Computed values

Within HSE06, a normal Ge-Ge bond near the interface between nitrided GeO2 and Ge(001) (site with 3 Ge and 1 O neighbors in amorphous GeO2, 0.1 Å away from interface 2) (remark: one site in one model; this method missed its lab check) is found to have an isotropic 73Ge hyperfine parameter at the most spin-polarized atom in charge state -1 of -161.1 MHz.